[r2SCAN+rVV10] H-terminated Si(001)-(2×1) except at the reaction site, reaction GeH3CH3(g) → GeH2CH3* + H* (dissociative adsorption) at neighbouring atoms of two dimers in one row (bare Si and bare Si), 2.36 nm² cell: zero-point vibrational energy (ZPVE) correction to the barrier height, measured from the adsorbed state = -0.03 eV, ΔE_ZPE of the TS with respect to the separated reactants = -0.03 eV, ΔZPE_ads before reaction = 0.00 eV, zero-point vibrational energy (ZPVE) correction to the reaction energy of the product relative to the separated reactants = 0.05 eV
[r2SCAN+rVV10] hydroxylated (101) face of α-cristobalite (SiO₂) bearing 4.9 Q³ silanols per nm², etch step (*CH2)SiF3 + H2O(g) → *CH3 + SiF3(OH)(g) (H2O breaking the last Si-C back bond), 1.63 nm² cell: ZPE correction to Ea (adsorbed state → TS) = -0.10 eV, ΔE_ZPE of the transition state vs. separated reactants = -0.01 eV, ZPE correction to E_ads (before reaction) = 0.09 eV, ZPVE term in ΔEr (sep. reactants → sep. products) = 0.04 eV